First-principles data

At the r2SCAN level, triclinic ZrSc₂O₅ in P1̄ shows a cell volume per atom of 11.7 A^3/atom.

At the HSE06 level, TiTa3WB5O20 in I41md shows a cell volume per atom of 8.6 A^3/atom.

According to r2SCAN, Ti2W13Mn in R-3m has a cell volume per atom of 15.6 A^3/atom.

According to r2SCAN+U+rVV10, triclinic W₂TiO₇ in P1̄ has a cell volume per atom of 11.2 A^3/atom.

According to r2SCAN+U+rVV10, Mg2HfSnO6 in R3 has a cell volume per atom of 11.2 A^3/atom.

At the r2SCAN+rVV10 level, trigonal In₂BaGe₂As₂ in P3̄m1 shows a cell volume per atom of 27.7 A^3/atom.

According to r2SCAN+U+rVV10, monoclinic SnCoF₄ in C2/c has a cell volume per atom of 13.1 A^3/atom.

At the r2SCAN level, orthorhombic In₂YN₃ in Pmn2₁ shows a cell volume per atom of 15.4 A^3/atom.

According to r2SCAN, BaY2TiO6 in R3 has a cell volume per atom of 13.8 A^3/atom.

At the r2SCAN+rVV10 level, orthorhombic TiTeF₈ in P2₁2₁2₁ shows a cell volume per atom of 14.0 A^3/atom.

At the r2SCAN level, monoclinic Ba₂Ge₂Bi in P2₁/m shows a cell volume per atom of 36.9 A^3/atom.

At the HSE06 level, hexagonal ReTaBaNaO₆ in P6₃mc shows a cell volume per atom of 13.0 A^3/atom.